DFT results

crystal, symmetry, theory, result
Sc3Zr2Zn, P4/mmm, r²SCAN, Sc 3d partial density of states at the Fermi level per eV per Sc atom 0.66; Zr 4d partial density of states at the Fermi level per eV per Zr atom 0.89; Zn 3d partial density of states at the Fermi level per eV per Zn atom 0.010
Ag4P3Se4, P-1, r²SCAN, band gap pressure coefficient 18.4 meV/GPa; computed hydrostatic deformation potential of the gap (dE_g/dlnV) -0.54 eV; bulk modulus of elasticity 29.2 GPa